Computed values

PBEsol predicts that Hg6 S2 Se5 Zn1 in R3m, #160 (with the lattice vectors of Cd6ZnS2Se5) (remark: without LO-TO splitting) has a highest zone-center phonon frequency of 268 cm-1.

PET-OMAD-S (machine-learned potential) gives Cd1 Pb1 Se1 Te1 in R3m, #160 a bulk modulus of 50 GPa.

r2SCAN+D3(BJ)-ATM predicts that Mg2Sn2GeO8 in C2 has a lowest optical phonon at the zone centre (negative if imaginary) of 137.1 cm⁻¹, a mean electronic relative permittivity of 3.404 and a long-wavelength refractive index (mean over directions) of 1.845.

TM gives Au1 Cl1 Rb2 in Cmcm, #63 (-1.2% axial strain in the [010] direction) an energy relative to the unstrained cell of 0.490 meV/atom and a uniaxial stress, positive in tension of -0.342 GPa.

LDA gives Cs1 F6 Ge1 Li1 in P312, #149 (remark: doubtful: it includes the strain energy of another functional's geometry) a formation energy of -2.9 eV/atom.

r2SCAN predicts that Al4 As1 N1 P1 Sb1 in I-4, #82 has a hole mass (harmonic mean over directions) of 0.819 m_e.

PBEsol predicts that Cl5 I1 Sn1 Zr1 in P1, #1 has a density of 3.556 g/cm³, a mean distance to the nearest neighbour of 2.539 Å, a lattice constant a of 6.556 Å, a lattice constant b of 6.694 Å, a lattice constant c of 7.123 Å and a mean distance from Cl to its nearest neighbour of 2.444 Å.

PET-OMat-S (machine-learned potential) predicts that Pt1 Te1 Y2 in R3m, #160 has a shear modulus (Hill average) of 29.36 GPa, a Young's modulus (Hill average) of 76.35 GPa, an elastic constant C11 of 93.27 GPa, an elastic constant C12 of 40.85 GPa, an elastic constant C13 of 50.79 GPa and an elastic constant C33 of 105.6 GPa.

r2SCAN gives Al3 As1 In1 P3 in P3m1, #156 a formation energy of -0.6 eV/atom.

LDA (VWN) gives SrAgIn in Imm2 a density of states within about 0.2 eV of the Fermi level of 0.578 states/eV per atom.

HSE06 predicts that Rb3CdH5 in I4/mcm (+0.8% biaxial strain in the (001) plane) has a calculated smallest direct gap of 4.241 eV.

BEEF-vdW predicts that Cu3Au-type CrPt3 (under biaxial strain of +1.5% in the (001) plane, other dimensions fixed) has a lowest optical phonon at the zone centre (negative if imaginary) of 102.7 cm⁻¹.

PBE0-1/3 predicts that Al2 As4 In4 N1 Sb1 in Pm, #6 (+1% axial strain in the [100] direction) has an energy relative to the unstrained cell of 0.724 meV/atom and a uniaxial stress, positive in tension of 0.905 GPa.

HSE06 predicts that Ag1 Cu2 Pt1 in P2/m, #10 has a density of states within about 0.2 eV of the Fermi level of 0.242 states/eV per atom and a mean Fermi velocity of 9.735 10⁵ m/s.

PBEsol gives lithium metathiogermanate in Imm2, #44 a volume of 20 Å³/atom.

PBEsol predicts that Nb2 Pd3 in Immm, #71 (+1.5% axial strain in the [010] direction) has a volume of 16 Å³/atom.